First-principles data

We ran r2SCAN+rVV10 on the etch step (*O)SiF3 + NH3(g) → *OH + SiF3(NH2)(g) (NH3 breaking the last Si-O back bond; once the site has reacted with 2 HF) on amorphous SiO2 with 4.1 OH per nm² (at the Si that starts bonded to F at 1.56, F at 1.57, F at 1.57 and O at 1.60 Å, whose 1.60 Å bond breaks, 1.45 nm² cell) (remark: one patch of a glass that a learned potential made; one site of one small amorphous model; the surface is metastable, as it has a lower form) and found that its length of the new O-H bond in the product is 0.98 Å.